DFT results

At the r²SCAN+rVV10 level, a surface Hf atom (bonded to 4 O and 2 F, and to F of the adsorbate; 1.1 Å below the adsorbate-free surface's top heavy atom) beside intact adsorbed hexafluoroacetylacetone (enol) on fluorinated monoclinic HfO2(001) with 7.6 × 10¹⁴ bridging F atoms/cm² (coverage = 0.95/nm2) (remark: one of several forms of this termination; the surface is metastable, as it has a lower form; at best metastable, as a reacted form is lower) shows a min. Hf-O bond distance of 2.02 Å, a maximum bond distance r_max(Hf–O) of 2.18 Å, a min. Hf-F bond distance of 2.05 Å, a maximum bond distance r_max(Hf–F) of 2.07 Å and a substrate–adsorbate bond distance d(Hf–F) of 2.41 Å.